{"formula": "Cu2LaGe2", "sg": "I4/mmm", "xc": "SCAN+rVV10", "DOS within ~0.2 eV of E_F [states/eV per atom]": 0.270}